Calculations on Mo3VS7Te [Pm] with LDA yield a mean density of states in a window of roughly ±0.4 eV centred on E_F of 0.382 states/eV per atom. With r2SCAN, we obtain for a Mo_Mn center in MnAl [No. 221] (1/16 substitution) a mean density of states in a window of roughly ±0.4 eV centred on E_F of 0.517 states/eV per atom, a spin polarization P close to the Fermi level of -41.85 %, a total spin moment per cell of 50.37 μB and a maximum atom-resolved spin moment of 3.478 μB. With PBEsol, we obtain for Cu3Au3In2 [No. 47] a mean density of states in a window of roughly ±0.4 eV centred on E_F of 0.303 states/eV per atom. With HSE06, we obtain for Co2Pt6Cu5Ni3 [No. 5] a mean density of states in a window of roughly ±0.4 eV centred on E_F of 0.285 states/eV per atom, a spin polarization P close to the Fermi level of -27.10 % and a maximum atom-resolved spin moment of 2.490 μB. With LDA, we obtain for Au substituting for Zn (11-fold site) in LaPt4Zn6 [P-6m2] (1 in 18) a mean density of states in a window of roughly ±0.4 eV centred on E_F of 0.370 states/eV per atom. With optB86b-vdW, we obtain for a Ti_Ru^× center (next to 8 Ti) in Ti2Ru3IrAl2 [No. 123] (calculated in a cell of 32 atoms) a mean density of states in a window of roughly ±0.4 eV centred on E_F of 0.483 states/eV per atom. With optB88-vdW, we obtain for a Te_Se center (5-fold site) in IrIn6Se2S [No. 1] (1/6 substitution) a mean density of states in a window of roughly ±0.4 eV centred on E_F of 0.217 states/eV per atom. With r2SCAN, we obtain for a C_B center in Zr3InB [No. 221] (dopant: C, 25%) a mean density of states in a window of roughly ±0.4 eV centred on E_F of 0.511 states/eV per atom.